First-principles data

La4Pd3Ru in Pmm2, no. 25 / r2SCAN / formation energy -0.7 eV per atom
InOTi3 in Pm-3m, no. 221 / r2SCAN / field gradient Vzz (Ti) -2.23 ×10²¹ V/m² / field gradient's asymmetry (Ti) 0.00 / quadrupole coupling size (Ti) 13.3 MHz / highest NQR line (Ti) 2.86 MHz / field gradient Vzz (In) 0.00 ×10²¹ V/m² / field gradient Vzz (O) 0.00 ×10²¹ V/m²
OPScSr in Pmc21, no. 26 / r2SCAN / formation energy -2.3 eV per atom
BaYZn4 in P6/mmm / r2SCAN / resistivity times mean free path along worst axis 68.7 ×10⁻¹⁶ Ω m²
C9H18B10 in P-1, no. 2 / r2SCAN with spin–orbit coupling / valence spin splitting 0.00 meV / valence spin splitting coefficient α 0.00 eV Å / conduction spin splitting 0.00 meV / conduction spin splitting coefficient α 0.00 eV Å
Ca2CuGaRh in Imm2, no. 44 / r2SCAN / colour CIELAB (L*) 78 / colour CIELAB (a*) -2 / colour CIELAB (b*) 3 / colour CIELAB (C*) 4
AgSbSBr2 in Cmcm / r2SCAN+rVV10 shifted to the HSE06 gap / refractive index at 589 nm (along a) 3.11 / refractive index at 589 nm (along b) 2.97 / refractive index at 589 nm (along c) 3.10
Mn2PrSi2 in I4/mmm, no. 139 / r2SCAN / field gradient Vzz (Mn) -0.06 ×10²¹ V/m² / field gradient's asymmetry (Mn) 0.00 / quadrupole coupling size (Mn) 0.491 MHz / highest NQR line (Mn) 0.147 MHz / field gradient Vzz (Si) 2.85 ×10²¹ V/m² / field gradient's asymmetry (Si) 0.00
Ca2Ru7O18 in P-1 / HSE06 / calculated band gap 1.2 eV
NiTi6N4 in Cmcm / r2SCAN / states at the Fermi level per eV per atom of its element (Ni 3d) 0.57 / states at the Fermi level per eV per atom of its element (Ti 3d) 0.66 / states at the Fermi level per eV per atom of its element (N 2p) 0.070
MgMnO4Sn in Imma, no. 74 / r2SCAN+U shifted to the HSE06 gap / onset of direct absorption at 1 per μm 3.03 eV / calculated onset above band gap 0.16 eV / onset of direct absorption at 10 per μm 5.35 eV / direct absorption at 589 nm 0.00 per μm / efficiency of an ideal solar cell 0.5 μm thick by direct absorption 4.2 %
SiO2 (silicon dioxide) in P-1, no. 2 / HSE06 / calculated band gap 7.6 eV; vs experiment: SiO2 (phase not stated): band gap = 9.0 eV (indirect)
NASICON-type KO12P3Sn2 / r2SCAN / electron effective mass 0.55 electron masses
BMg2N3Zn in P63/mmc, no. 194 / r2SCAN / gap slope with pressure 10.3 meV/GPa / calculated gap slope with log volume -1.23 eV / calculated least direct gap slope with log volume -1.23 eV / hydrostatic bulk modulus 119 GPa
Ge3InLa2Rh4 in P-4m2, no. 115 / r2SCAN / field gradient Vzz (La) 6.32 ×10²¹ V/m² / field gradient's asymmetry (La) 0.13 / quadrupole coupling size (La) 31.5 MHz / highest NQR line (La) 6.73 MHz / field gradient Vzz (In) -6.85 ×10²¹ V/m² / field gradient's asymmetry (In) 0.00
Y2MgRh3Ge4 in P-4m2 / r2SCAN / field gradient Vzz (Y) 3.55 ×10²¹ V/m² / field gradient's asymmetry (Y) 0.03 / field gradient Vzz (Mg) 0.42 ×10²¹ V/m² / field gradient's asymmetry (Mg) 0.00 / quadrupole coupling size (Mg) 2.03 MHz / highest NQR line (Mg) 0.608 MHz
AtBr2Li3 in Cc, no. 9 / HSE06 / calculated band gap 4.7 eV
AmBa2Cu3O6 in P4/mmm, no. 123 / r2SCAN+U / magnetic moment 0.0 μB per atom
SrY3Zn4 in P4/mmm, no. 123 / r2SCAN / electrons per atom (filled shells, Y 4d) 2.6 / band centre from the Fermi level (filled shells, Y 4d) -1.68 eV / electrons per atom (filled shells, Zn 3d) 10 / band centre from the Fermi level (filled shells, Zn 3d) -7.21 eV
La4GePS2 in P2/m / r2SCAN+rVV10 / bulk modulus 75 GPa
P4S10 (tetraphosphorus decasulfide) in P-1, no. 2 / r2SCAN with spin–orbit coupling / valence spin splitting 0.00 meV / valence spin splitting coefficient α 0.00 eV Å / conduction spin splitting 0.00 meV / conduction spin splitting coefficient α 0.00 eV Å
Y2Pd3AgGa4 in P-4m2 / r2SCAN / absorption of a small sphere in water (400 to 700 nm) 30 μm²/μm³ / absorption of a small sphere in water (700 to 1350 nm) 4.2 μm²/μm³
Ba5In4Mg in P4/mmm, no. 123 / r2SCAN / width of hyperbolic range 0.00 eV / mean interband ε2 from 800 to 2500 nm 27
Mg30MnVO32 in P4/mmm / r2SCAN+U / nearest neighbours (Mg–O) 2.05 Å / nearest neighbours (V–O) 2.10 Å / nearest neighbours (Mn–O) 2.12 Å
C6H6Cl2CuN4 in P21, no. 4 / r2SCAN+rVV10 / calculated band gap 1.5 eV
FeO7RhSr3 in I4mm, no. 107 / HSE06 / calculated band gap 0.0 eV
AuBa2Sn in P21/m, no. 11 / r2SCAN / electrons per atom (filled shells, Sn 5p) 4.0 / band centre from the Fermi level (filled shells, Sn 5p) -1.40 eV
BaGa2I8 in C2/m / r2SCAN with spin–orbit coupling / valence spin splitting 0.00 meV / valence spin splitting coefficient α 0.00 eV Å / conduction spin splitting 0.00 meV / conduction spin splitting coefficient α 0.00 eV Å
SeY2 in P-3m1, no. 164 / r2SCAN+rVV10 / wavelength (dip in reflectance) 650 nm / reflectance (dip in reflectance) 33 %
Au2CoLa8 in C2/m, no. 12 / r2SCAN / field gradient Vzz (Co) -6.03 ×10²¹ V/m² / field gradient's asymmetry (Co) 0.57 / quadrupole coupling size (Co) 61.2 MHz / highest NQR line (Co) 12.7 MHz
BaIrO6Pd in P312, no. 149 / r2SCAN / electron density of states mass 14 m_e / effective density of conduction states at 300 K 1.4e+21 per cm³ / distance to the next conduction band of its spin 0.28 eV / hole mass 5.2 m_e / hole density of states mass 9.1 m_e / effective density of valence states at 300 K 6.9e+20 per cm³
Cu2ZnGaS4 in I-42m / r2SCAN / absorption of a small sphere in water (400 to 700 nm) 2.4 μm²/μm³ / absorption of a small sphere in water (700 to 1350 nm) 20 μm²/μm³